r²SCAN gives hexagonal Mg2Ni (P6_222) (+2.25% shear strain between [11-20] and [1-100]) a mean nearest-neighbor separation of 2.613 Å, a minimum first-shell distance around Mg of 2.621 Å and a longest Mg–X distance (X = first-shell neighbor) of 3.387 Å.
r2SCAN+D3(BJ) predicts that As2 Br2 Mo1 W1 (P3m1) (-2% biaxial strain in the (0001) plane) has a theoretical Eg of 0.66 eV.
r²SCAN predicts that As4 Ga3 In4 Sb3 (R3m) (-1% biaxial strain in the (0001) plane) has a cell volume per atom of 28.2 A^3/atom.
r2SCAN+D3(BJ) predicts that TiSnTaS6 (R3) has a density of states N(E) averaged over approximately EF ± 0.2 eV of 0.199 states/eV per atom.